* K4Y3InS8 in R-3m: r2SCAN+rVV10 ΔHf -1.92 eV per atom
* Ba2AgAuAs2 in P-6m2: r2SCAN+rVV10 K0 57 GPa
* La2NiN3 in Immm: r²SCAN wavelength of the reflectance dip 390 nm, reflectivity at the dip 24 %
* HoMnGe in Pnma: r²SCAN zz component of the Mn electric-field-gradient tensor in its principal axis system 1.70 ×10²¹ V/m², EFG asymmetry (Mn) 0.58, unsigned quadrupole coupling constant (QCC) of Mn 13.6 MHz, maximum manganese nuclear quadrupole resonance (NQR) frequency 3.86 MHz, zz component of the Ge electric-field-gradient tensor in its principal axis system 5.09 ×10²¹ V/m², EFG asymmetry (Ge) 0.24
* BaCaMnSe3 in Cmcm: HSE06 calculated direct band gap 2.73 eV
* CsNpGeI6 in C2: r2SCAN+rVV10 shifted to the HSE06 gap index of refraction at 589 nm for light polarized 4° from the c-axis 2.03, RI at 589 nm (along b) 2.09, index of refraction at 589 nm approximately perpendicular to the bc-plane 2.12
* ordered MgTe0.75S0.25 in Pmn21: r2SCAN+rVV10 electron effective mass for density of states calculations 0.22 mₑ, effective DOS Nc (T = 300 K) 2.7e+18 cm⁻³, energy separation to the next conduction band 0.45 eV, effective mass of a hole (m*h) 1.2 mₑ, hole DOS effective mass 2.6 mₑ, effective density of states in the valence band at 300 K 1e+20 cm⁻³
* BaTa2F12 in P1: r²SCAN hydrostatic pressure coefficient of the energy gap -20.2 meV/GPa, calculated ∂Eg/∂(ln V) 0.35 eV, calculated rate of change of the minimum vertical gap with the natural logarithm of volume 0.35 eV, bulk modulus 17.4 GPa
* Rh2TiIn in P4/mmm: r²SCAN plasma frequency 4.07 eV, vF,rms 4.15 ×10⁵ m/s, figure of merit ρ0λ 13.9 ×10⁻¹⁶ Ω m², minimum plasma frequency 2.73 eV, maximum Drude plasma frequency 5.91 eV, ρλ along the most favorable axis 7.41 ×10⁻¹⁶ Ω m²
* SrLa2Se4 in Cmcm: r2SCAN+rVV10 electron effective mass for density of states calculations 0.86 mₑ, effective DOS Nc (T = 300 K) 2e+19 cm⁻³, energy separation to the next conduction band 0.00 eV, effective mass of a hole (m*h) 1.1 mₑ, hole DOS effective mass 2.3 mₑ, effective density of states in the valence band at 300 K 8.8e+19 cm⁻³
* hexagonal Ni2In in P63/mmc: r²SCAN zz component of the In electric-field-gradient tensor in its principal axis system 7.36 ×10²¹ V/m², EFG asymmetry (In) 0.00, unsigned quadrupole coupling constant (QCC) of In 137 MHz, maximum indium nuclear quadrupole resonance (NQR) frequency 22.9 MHz
* Rb2MnSnBr6 in Fm-3m: r2SCAN+U+rVV10 separation of the two highest valence bands in the VBM spin channel 0.37 eV
* AgP2Se6 in C2/c: r2SCAN+rVV10 zz component of the Ag electric-field-gradient tensor in its principal axis system -5.27 ×10²¹ V/m², EFG asymmetry (Ag) 0.46, zz component of the P electric-field-gradient tensor in its principal axis system -2.57 ×10²¹ V/m², EFG asymmetry (P) 0.83
* SrLaMo2O8 in I-4: r2SCAN+U shifted to the HSE06 gap calculated optical absorption onset relative to Eg 0.05 eV, optical absorption edge at 10 μm⁻¹ (direct transitions only) 4.56 eV, linear absorption coefficient (direct transitions, 589 nm) 0.22 per μm, ideal solar cell efficiency η (thickness L = 0.5 μm, direct absorption) 16.2 %
* SrAgZn2 in R3m: r²SCAN modulus of rigidity 19.2 GPa, Young's modulus of elasticity 50.4 GPa, negative ratio of transverse to axial strain 0.32, mass density 5.75 g cm⁻³, bulk modulus 44.2 GPa, universal anisotropic index 2.1
* LiTlThS3 in Cmcm: r2SCAN+rVV10 electron effective mass for density of states calculations 2.0 mₑ, effective DOS Nc (T = 300 K) 7.1e+19 cm⁻³, energy separation to the next conduction band 0.00 eV, effective mass of a hole (m*h) 0.75 mₑ, hole DOS effective mass 0.70 mₑ, effective density of states in the valence band at 300 K 1.5e+19 cm⁻³
* Sc3Co8Al in R3m: r²SCAN magnetic moment 0.88 μ_B/atom
* RbClF2 in P63/mmc: r2SCAN+SOC r²SCAN energy gap with spin-orbit interaction 3.86 eV
* EuNbF6 in R-3m: r²SCAN calculated direct band gap 0.14 eV
* Sr2PdSn8 in P4/mmm: r²SCAN ε″ (interband, 3 eV) 8.5, ε″ (interband, 5 eV) 5.0
* BiMgO2F in P21/m: r²SCAN C11 32.8 GPa, C12 25.2 GPa, C13 30.1 GPa, C22 150 GPa, C23 97.2 GPa, C33 115 GPa
* W3Ni2N in P4132: r²SCAN C11 519 GPa, C12 231 GPa, C44 190 GPa
* C16H10I2O2 in C2/c: r2SCAN+rVV10 NN C–H separation 1.08 angstrom, NN C–O separation 1.22 angstrom, smallest carbon–carbon separation d_min 1.33 angstrom, NN C–I separation 2.10 angstrom
* CuMn2Se2S2 in F-43m: r²SCAN volume 18.8 A^3/atom